crystal	space group	functional	result
Ag2ZnSiS2Se2	C2	HSE06 hybrid DFT	highest zone-centre vibration of the computed cell 499.9 cm⁻¹
RbCa2O6At	R-3	DFT (PBEsol)	lowest optical phonon at the zone centre (negative if imaginary) 62.76 cm⁻¹; mean electronic relative permittivity 3.695; long-wavelength refractive index (mean over directions) 1.922